{"compound": "isolated slab with 8 metal-atom layers built from bulk P42/nmc HfO2 in the (100) orientation", "system": "reference cell for hkl: 3.6 × 3.6 × 5.2 Å, adsorbate loading per face: 1 H2O per 37 Å²", "method": "LDA on r²SCAN+rVV10 geometries", "remark": "the same calculation in r2SCAN+rVV10 missed its lab check; it may have no barrier to the lower form; rough, as the bare film leaves this phase; only metastable", "energy change from the bare film (per H2O taken up, negative if favorable) [eV]": -1.663}